Calculated properties

scandium-doped GaAs (F-43m) with a dopant concentration of 3.4×10²⁰ atoms/cm³ (1.56% of the gallium replaced), periodic array of neutral dopants, at the undoped r2SCAN lattice, no spin-orbit coupling by LAK on r²SCAN geometries (remark: not checked against measurements) -> avg. energy of the Sc d level in the CB (vs. VBM) 2.11 eV, E_bottom(Sc d level in CB) − EV 1.87 eV, high-energy edge of the scandium d level in the conduction band, measured from the top of the valence band 2.43 eV, fractional occupation of the Sc d level in the conduction band 0.0 %, Sc contribution to the Sc d-derived level in the conduction band 54 %